{"formula": "a-InGaZnO (In:Ga:Zn = 10:1:1)", "case": "O atom (bonded to 4 In; 2.97 Å from the defect) at an O vacancy holding one H (charge +1; as H on metal; the missing O was bonded to 4 In; nearest metals In at 2.1 Å, In at 2.2 Å, In at 2.3 Å, In at 2.6 Å and In at 3.5 Å)", "xc": "r2SCAN meta-GGA", "remark": "not checked against measurements; a learned potential made the glass; without the cell's charged background, about 0.2 eV higher per unit of positive charge; with the core hole its sign may differ", "initial-state O 1s binding-energy shift (relative to its element's mean in the defect-free film) [eV]": -0.23, "initial-state O 1s binding-energy shift (relative to the same atom without the defect) [eV]": -0.18}
{"formula": "a-InGaZnO (In:Ga:Zn = 2:1:1)", "case": "O atom (of a hydroxyl; neighbours Zn at 1.94 Å (which has 4 O), Zn at 2.10 Å (5 O), In at 2.21 Å (5 O); H at 1.060 Å; 1.06 Å from the defect) at interstitial H (charge -1; as a hydroxyl; nearest metals Zn at 2.1 Å, Zn at 2.3 Å, Ga at 2.3 Å, In at 2.7 Å and In at 3.0 Å)", "xc": "r2SCAN meta-GGA", "remark": "not checked against measurements; a learned potential made the glass; it may ionize in a larger cell; metals trap two of the electrons, and in HSE06 such forms are almost never as stable as charge +1; without the cell's charged background, about 0.2 eV higher per unit of positive charge; with the core hole its sign may differ", "initial-state O 1s binding-energy shift (relative to its element's mean in the defect-free film) [eV]": -0.09, "initial-state O 1s binding-energy shift (relative to the same atom without the defect) [eV]": 0.14}
{"formula": "a-InGaZnO (In:Ga:Zn = 1:1:4)", "case": "O atom (bonded to 1 In and 2 Zn; 2.98 Å from the defect) at interstitial H (charge -1; as a hydroxyl; nearest metals Zn at 2.5 Å, Zn at 2.5 Å, Zn at 2.5 Å, Zn at 2.6 Å and Zn at 3.1 Å)", "xc": "r2SCAN meta-GGA", "remark": "not checked against measurements; a learned potential made the glass; metals trap two of the electrons, and in HSE06 such forms are almost never as stable as charge +1; without the cell's charged background, about 0.2 eV higher per unit of positive charge; with the core hole its sign may differ", "initial-state O 1s binding-energy shift (relative to its element's mean in the defect-free film) [eV]": -0.66, "initial-state O 1s binding-energy shift (relative to the same atom without the defect) [eV]": -0.04}
{"formula": "amorphous In-Ga-Zn oxide (In:Ga:Zn = 5:1:3)", "case": "O atom (bonded to 2 In and 2 Zn; 2.77 Å from the defect) at interstitial H (charge -1; as H on metal; nearest metals In at 1.8 Å, In at 2.3 Å, In at 2.4 Å, Zn at 2.7 Å and In at 3.4 Å)", "xc": "r2SCAN meta-GGA", "remark": "not checked against measurements; a learned potential made the glass; usually not the lowest form at this charge; includes a lasting rearrangement of the glass; without the cell's charged background, about 0.2 eV higher per unit of positive charge; with the core hole its sign may differ", "initial-state O 1s binding-energy shift (relative to its element's mean in the defect-free film) [eV]": -0.02, "initial-state O 1s binding-energy shift (relative to the same atom without the defect) [eV]": -0.09}
{"formula": "low-density amorphous InGaZnO4 (5.24 g/cm³)", "case": "O atom (neighbours Ga at 1.85 Å (which has 4 O), Ga at 1.99 Å (5 O), In at 2.23 Å (6 O), In at 2.47 Å (5 O); 3.33 Å from the defect) at an O vacancy (charge +2; the missing O was bonded to 2 Ga and 1 Zn; nearest metals Zn at 2.3 Å, Ga at 2.5 Å, Ga at 2.7 Å, In at 3.3 Å and Ga at 3.8 Å)", "xc": "r2SCAN meta-GGA", "remark": "not checked against measurements; a learned potential made the glass; includes a lasting rearrangement of the glass; without the cell's charged background, about 0.2 eV higher per unit of positive charge; with the core hole its sign may differ", "initial-state O 1s binding-energy shift (relative to its element's mean in the defect-free film) [eV]": -0.08, "initial-state O 1s binding-energy shift (relative to the same atom without the defect) [eV]": -0.70}
{"formula": "amorphous InGaO_x (In/Ga = 1/1)", "case": "O atom (bonded to 1 In and 2 Ga; 3.54 Å from the defect) at an O vacancy (charge 0; the missing O was bonded to 2 In and 1 Ga; nearest metals In at 1.8 Å, In at 2.3 Å, Ga at 3.0 Å, Ga at 3.1 Å and Ga at 3.3 Å)", "xc": "r2SCAN meta-GGA", "remark": "not checked against measurements; a learned potential made the glass; with the core hole its sign may differ", "initial-state O 1s binding-energy shift (relative to its element's mean in the defect-free film) [eV]": -0.13, "initial-state O 1s binding-energy shift (relative to the same atom without the defect) [eV]": 0.02}
{"formula": "amorphous In-Zn oxide (In:Zn = 1:2)", "case": "O atom (bonded to 1 In and 3 Zn; 2.74 Å from the defect) at an O vacancy holding two H (charge +2; as one H on metal and a hydroxyl; the missing O was bonded to 2 In and 2 Zn; nearest metals Zn at 1.9 Å, In at 2.0 Å, In at 2.3 Å, Zn at 3.0 Å and Zn at 3.5 Å)", "xc": "r2SCAN meta-GGA", "remark": "not checked against measurements; a learned potential made the glass; without the cell's charged background, about 0.2 eV higher per unit of positive charge; with the core hole its sign may differ", "initial-state O 1s binding-energy shift (relative to its element's mean in the defect-free film) [eV]": 0.31, "initial-state O 1s binding-energy shift (relative to the same atom without the defect) [eV]": 0.24}
{"formula": "a-InGaZnO (In:Ga:Zn = 2:1:2)", "case": "O atom (bonded to 1 In, 1 Ga and 2 Zn; 3.51 Å from the defect) at an O vacancy (charge +2; the missing O was bonded to 2 In and 1 Zn; nearest metals In at 2.1 Å, In at 2.4 Å, Zn at 2.7 Å, Ga at 3.1 Å and Zn at 3.4 Å)", "xc": "r2SCAN meta-GGA", "remark": "not checked against measurements; a learned potential made the glass; without the cell's charged background, about 0.2 eV higher per unit of positive charge; with the core hole its sign may differ", "initial-state O 1s binding-energy shift (relative to its element's mean in the defect-free film) [eV]": 0.50, "initial-state O 1s binding-energy shift (relative to the same atom without the defect) [eV]": 0.26}
{"formula": "amorphous In-Ga-Zn oxide (In:Ga:Zn = 3:1:1)", "case": "O atom (bonded to 2 In and 1 Ga; 3.85 Å from the defect) at interstitial H (charge -1; as a hydroxyl; nearest metals In at 2.7 Å, In at 2.7 Å, In at 3.0 Å, In at 3.3 Å and In at 3.5 Å)", "xc": "r2SCAN meta-GGA", "remark": "not checked against measurements; a learned potential made the glass; it may ionize in a larger cell; metals trap two of the electrons, and in HSE06 such forms are almost never as stable as charge +1; without the cell's charged background, about 0.2 eV higher per unit of positive charge; with the core hole its sign may differ", "initial-state O 1s binding-energy shift (relative to its element's mean in the defect-free film) [eV]": 0.21, "initial-state O 1s binding-energy shift (relative to the same atom without the defect) [eV]": 0.03}
{"formula": "amorphous InGaO_x (In/Ga = 3/1)", "case": "O atom (bonded to 4 In; 3.86 Å from the defect) at an O vacancy holding one H (charge -1; as H on metal; the missing O was bonded to 1 In and 2 Ga; nearest metals Ga at 1.8 Å, In at 2.0 Å, Ga at 2.7 Å, Ga at 3.0 Å and Ga at 3.5 Å)", "xc": "r2SCAN meta-GGA", "remark": "not checked against measurements; a learned potential made the glass; it may ionize in a larger cell; metals trap two of the electrons, and in HSE06 such forms are almost never as stable as charge +1; without the cell's charged background, about 0.2 eV higher per unit of positive charge; with the core hole its sign may differ", "initial-state O 1s binding-energy shift (relative to its element's mean in the defect-free film) [eV]": -0.09, "initial-state O 1s binding-energy shift (relative to the same atom without the defect) [eV]": -0.06}
{"formula": "a-InGaZnO (In:Ga:Zn = 4:2:3)", "case": "O atom (bonded to 1 In and 3 Zn; 2.46 Å from the defect) at an O vacancy holding two H (charge +2; as one H on metal and a hydroxyl; the missing O was bonded to 3 In; nearest metals In at 2.1 Å, In at 2.5 Å, Zn at 2.8 Å, In at 2.9 Å and Zn at 3.4 Å)", "xc": "r2SCAN meta-GGA", "remark": "not checked against measurements; a learned potential made the glass; without the cell's charged background, about 0.2 eV higher per unit of positive charge; with the core hole its sign may differ", "initial-state O 1s binding-energy shift (relative to its element's mean in the defect-free film) [eV]": 0.43, "initial-state O 1s binding-energy shift (relative to the same atom without the defect) [eV]": -0.10}
{"formula": "a-InGaZnO (In:Ga:Zn = 1:3:2)", "case": "O atom (bonded to 1 Ga and 2 Zn; 1.89 Å from the defect) at interstitial H (charge +1; as a hydroxyl; nearest metals Zn at 2.5 Å, In at 2.7 Å, Zn at 2.8 Å, Ga at 3.0 Å and Zn at 3.0 Å)", "xc": "r2SCAN meta-GGA", "remark": "not checked against measurements; a learned potential made the glass; without the cell's charged background, about 0.2 eV higher per unit of positive charge; with the core hole its sign may differ", "initial-state O 1s binding-energy shift (relative to its element's mean in the defect-free film) [eV]": -0.11, "initial-state O 1s binding-energy shift (relative to the same atom without the defect) [eV]": 0.31}
{"formula": "amorphous InZnO_x (In/Zn = 1/3)", "case": "O atom (bonded to 1 In and 3 Zn; 3.39 Å from the defect) at an O vacancy holding one H (charge -1; as H on metal; the missing O was bonded to 4 Zn; nearest metals Zn at 1.3 Å, Zn at 1.7 Å, Zn at 1.7 Å, Zn at 2.8 Å and In at 3.3 Å)", "xc": "r2SCAN meta-GGA", "remark": "not checked against measurements; a learned potential made the glass; it may ionize in a larger cell; metals trap two of the electrons, and in HSE06 such forms are almost never as stable as charge +1; includes a lasting rearrangement of the glass; without the cell's charged background, about 0.2 eV higher per unit of positive charge; with the core hole its sign may differ", "initial-state O 1s binding-energy shift (relative to its element's mean in the defect-free film) [eV]": 0.16, "initial-state O 1s binding-energy shift (relative to the same atom without the defect) [eV]": 0.12}
{"formula": "a-InGaZnO (In:Ga:Zn = 5:1:6)", "case": "O atom (bonded to 2 In and 1 Zn; 3.10 Å from the defect) at an O vacancy (charge 0; the missing O was bonded to 1 In, 1 Ga and 2 Zn; nearest metals Ga at 1.7 Å, In at 1.8 Å, Zn at 1.9 Å, Zn at 2.8 Å and Zn at 2.9 Å)", "xc": "r2SCAN meta-GGA", "remark": "not checked against measurements; a learned potential made the glass; with the core hole its sign may differ", "initial-state O 1s binding-energy shift (relative to its element's mean in the defect-free film) [eV]": -0.78, "initial-state O 1s binding-energy shift (relative to the same atom without the defect) [eV]": -0.11}
{"formula": "a-InGaZnO (In:Ga:Zn = 4:1:1)", "case": "O atom (bonded to 3 In and 1 Zn; 3.93 Å from the defect) at interstitial H (charge +1; as a hydroxyl; nearest metals In at 2.4 Å, In at 2.6 Å, In at 2.7 Å, Zn at 2.7 Å and In at 3.1 Å)", "xc": "r2SCAN meta-GGA", "remark": "not checked against measurements; a learned potential made the glass; without the cell's charged background, about 0.2 eV higher per unit of positive charge; with the core hole its sign may differ", "initial-state O 1s binding-energy shift (relative to its element's mean in the defect-free film) [eV]": -0.07, "initial-state O 1s binding-energy shift (relative to the same atom without the defect) [eV]": 0.21}
{"formula": "a-InGaZnO (In:Ga:Zn = 1:1:2)", "case": "O atom (bonded to 2 In and 1 Zn; 2.84 Å from the defect) at an O vacancy (charge 0; the missing O was bonded to 2 In and 2 Zn; nearest metals Zn at 1.7 Å, In at 2.0 Å, In at 2.1 Å, Zn at 2.4 Å and In at 3.2 Å)", "xc": "r2SCAN meta-GGA", "remark": "not checked against measurements; a learned potential made the glass; with the core hole its sign may differ", "initial-state O 1s binding-energy shift (relative to its element's mean in the defect-free film) [eV]": -0.20, "initial-state O 1s binding-energy shift (relative to the same atom without the defect) [eV]": -0.04}
{"formula": "a-InGaZnO (In:Ga:Zn = 1:2:1)", "case": "O atom (neighbours Ga at 1.83 Å (which has 4 O), Ga at 1.85 Å (4 O), Zn at 1.99 Å (4 O); 3.11 Å from the defect) at an O vacancy (charge +2; the missing O was bonded to 3 Ga; nearest metals Ga at 2.5 Å, Ga at 2.6 Å, Ga at 2.8 Å, Zn at 3.5 Å and Ga at 3.6 Å)", "xc": "r2SCAN meta-GGA", "remark": "not checked against measurements; a learned potential made the glass; includes a lasting rearrangement of the glass; without the cell's charged background, about 0.2 eV higher per unit of positive charge; with the core hole its sign may differ", "initial-state O 1s binding-energy shift (relative to its element's mean in the defect-free film) [eV]": 0.19, "initial-state O 1s binding-energy shift (relative to the same atom without the defect) [eV]": 0.33}
{"formula": "amorphous InZnO_x (In/Zn = 5/1)", "case": "O atom (bonded to 4 In; 3.50 Å from the defect) at interstitial H (charge -1; as a hydroxyl; nearest metals In at 2.6 Å, In at 2.7 Å, In at 2.8 Å, In at 2.9 Å and In at 2.9 Å)", "xc": "r2SCAN meta-GGA", "remark": "not checked against measurements; a learned potential made the glass; it may ionize in a larger cell; metals trap two of the electrons, and in HSE06 such forms are almost never as stable as charge +1; includes a lasting rearrangement of the glass; without the cell's charged background, about 0.2 eV higher per unit of positive charge; with the core hole its sign may differ", "initial-state O 1s binding-energy shift (relative to its element's mean in the defect-free film) [eV]": 0.70, "initial-state O 1s binding-energy shift (relative to the same atom without the defect) [eV]": 0.09}
{"formula": "a-InGaZnO (In:Ga:Zn = 2:2:1)", "case": "O atom (bonded to 2 In and 1 Ga; 3.74 Å from the defect) at interstitial H (charge -1; as H on metal; nearest metals In at 1.9 Å, In at 1.9 Å, Zn at 3.0 Å, Ga at 3.3 Å and In at 3.4 Å)", "xc": "r2SCAN meta-GGA", "remark": "not checked against measurements; a learned potential made the glass; usually not the lowest form at this charge; without the cell's charged background, about 0.2 eV higher per unit of positive charge; with the core hole its sign may differ", "initial-state O 1s binding-energy shift (relative to its element's mean in the defect-free film) [eV]": -0.26, "initial-state O 1s binding-energy shift (relative to the same atom without the defect) [eV]": -0.05}
{"formula": "a-InGaZnO (In:Ga:Zn = 2:1:3)", "case": "O atom (bonded to 2 In and 2 Zn; to 1 In and 3 Zn without the defect; 3.04 Å from the defect) at an O vacancy holding one H (charge +1; as H on metal; the missing O was bonded to 1 In and 2 Zn; nearest metals Zn at 2.0 Å, Zn at 2.2 Å, In at 2.5 Å, Zn at 3.0 Å and In at 3.1 Å)", "xc": "r2SCAN meta-GGA", "remark": "not checked against measurements; a learned potential made the glass; without the cell's charged background, about 0.2 eV higher per unit of positive charge; with the core hole its sign may differ", "initial-state O 1s binding-energy shift (relative to its element's mean in the defect-free film) [eV]": -0.74, "initial-state O 1s binding-energy shift (relative to the same atom without the defect) [eV]": 0.28}
{"formula": "a-InGaZnO (In:Ga:Zn = 3:1:2)", "case": "O atom (neighbours Zn at 1.96 Å (which has 5 O), In at 2.05 Å (5 O), In at 2.07 Å (5 O)), pristine structure from quench run 4", "xc": "r2SCAN meta-GGA", "remark": "not checked against measurements; a learned potential made the glass", "initial-state O 1s binding-energy shift (relative to its element's mean in the defect-free film) [eV]": -0.70}
{"formula": "In2O3 in the amorphous phase", "case": "interstitial H (charge -1; with two electrons trapped on metals)", "xc": "r2SCAN meta-GGA", "remark": "not checked against measurements; a learned potential made the glass; without the cell's charged background, about 0.2 eV higher per unit of positive charge; with the core hole its sign may differ; most sites may ionize in a larger cell; some sites aren't minima in HSE06; most sites include a lasting rearrangement of the glass; most sites are probably less stable than at charge +1", "initial-state O 1s binding-energy shift (averaged over the O other than a hydroxyl's within 4 Å of the defect, relative to the same atoms without it, mean over 16 sites) [eV]": -0.02, "initial-state O 1s binding-energy shift (averaged over the O other than a hydroxyl's within 4 Å of the defect, relative to the same atoms without it, lowest of 16 sites) [eV]": -0.16, "initial-state O 1s binding-energy shift (averaged over the O other than a hydroxyl's within 4 Å of the defect, relative to the same atoms without it, highest of 16 sites) [eV]": 0.24}
{"formula": "a-InGaZnO (In:Ga:Zn = 2:3:1)", "case": "O atom (bonded to 1 In, 2 Ga and 1 Zn; 2.68 Å from the defect) at interstitial H (charge -1; as a hydroxyl; nearest metals Zn at 2.5 Å, Ga at 2.6 Å, In at 2.8 Å, In at 2.9 Å and In at 3.0 Å)", "xc": "r2SCAN meta-GGA", "remark": "not checked against measurements; a learned potential made the glass; metals trap two of the electrons, and in HSE06 such forms are almost never as stable as charge +1; includes a lasting rearrangement of the glass; without the cell's charged background, about 0.2 eV higher per unit of positive charge; with the core hole its sign may differ", "initial-state O 1s binding-energy shift (relative to its element's mean in the defect-free film) [eV]": 0.26, "initial-state O 1s binding-energy shift (relative to the same atom without the defect) [eV]": 0.12}
{"formula": "amorphous InGaO_x (In/Ga = 2/1)", "case": "O atom (neighbours Ga at 1.92 Å (which has 4 O), Ga at 1.93 Å (6 O), In at 2.23 Å (4 O), In at 2.62 Å (7 O); 2.34 Å from the defect) at an O vacancy (charge 0; the missing O was bonded to 2 In and 1 Ga; nearest metals In at 1.5 Å, In at 1.8 Å, Ga at 1.9 Å, Ga at 3.5 Å and In at 3.6 Å)", "xc": "r2SCAN meta-GGA", "remark": "not checked against measurements; a learned potential made the glass; with the core hole its sign may differ", "initial-state O 1s binding-energy shift (relative to its element's mean in the defect-free film) [eV]": -0.11, "initial-state O 1s binding-energy shift (relative to the same atom without the defect) [eV]": 0.46}